hexagonal MnTaGe in #189, substitutional tungsten impurity at the tantalum site (WTa), 1 out of 9 | r²SCAN (remark: doubtful: it includes the strain energy of another functional's geometry) | substitutional energy: 1.00 eV
rhombohedral CdCN₂ in #166, substitutional tin impurity at the cadmium site (SnCd), 1 out of 8 | HSE06 (remark: doubtful: it includes the strain energy of another functional's geometry) | substitutional energy: 1.14 eV
tetragonal SnAg₂MgTe₄ in #82, substitutional cadmium impurity at the silver site (CdAg) (site 2 of 2), 1 out of 8 | BLYP (remark: doubtful: it includes the strain energy of another functional's geometry) | substitutional energy: -0.58 eV
monoclinic ordered In₀.₇₅Ga₀.₂₅Sb in #5, substitutional selenium impurity at the antimony site (SeSb) (site 1 of 2), 1 out of 12 | HSE06 (remark: doubtful: it includes the strain energy of another functional's geometry) | substitutional energy: -0.55 eV